According to r²SCAN, Mg6Cd2Ga (space group No. 189) has a reflectance (450 nm) of 83 %, a reflectance (550 nm) of 82 %, a reflectance (633 nm) of 81 % and a reflectance (650 nm) of 81 %.
At the r²SCAN level, Ti3NiSi3 (space group C2/m) (remark: metallic, and in good metals electrons carry most of the heat) shows a bulk over shear modulus of 1.98, a longitudinal sound speed of 7.58 km/s, a transverse sound speed of 4.16 km/s, a mean sound speed of 4.64 km/s, a Debye temperature of 571 K and a minimum lattice thermal conductivity of 1.5 W/(m K).
According to r2SCAN+rVV10, AuTeSe (space group P3m1) has a plasma frequency of 7.33 eV, a rms Fermi velocity of 10.9 ×10⁵ m/s, a resistivity times mean free path of 10.4 ×10⁻¹⁶ Ω m², a lowest plasma frequency of 7.09 eV, a highest plasma frequency of 7.79 eV and a resistivity times mean free path along best axis of 9.42 ×10⁻¹⁶ Ω m².
According to r²SCAN, LiPbNp2O8 (space group No. 12) has a net moment of 0.08 μB/atom.